DFT results

According to r2SCAN, MnPb8O (Cm) has a calculated band gap of 0.0 eV.

At the HSE06 level, TlAgSe (P2₁3) shows a calculated band gap of 1.6 eV.

According to HSE06, TlOCN (Ima2) has a calculated band gap of 3.4 eV.

At the r2SCAN level, Ba₂SrWO₆ (R3̄) shows a calculated band gap of 3.5 eV.

According to PBE, Mn₄Al₁₁ (P1̄) has a calculated band gap of 0.2 eV.

At the GW (G0W0 from r2SCAN) level, Pr₂OSe₂ (P2₁/c) (remark: 4f levels left out) shows a calculated band gap of 3.5 eV.

According to r2SCAN, Na₂WTcO₆ (R3) has a calculated band gap of 1.8 eV.

According to HSE06, ordered CuTe₀.₅S₁.₅ (Cc) has a calculated band gap of 1.6 eV.